According to PBEsol on r²SCAN geometries, Ru impurity in CoSi2 [Fm-3m, #225] (rich limits from the elemental reference phases or the onset of spontaneous vacancy formation, neglecting secondary compound phases) (remark: not checked against measurements) has a Q_int (equilibrium, Co-rich, from the most stable site) of 2.69 eV and a Q_int (equilibrium, Si-rich, from the most stable site) of 2.87 eV.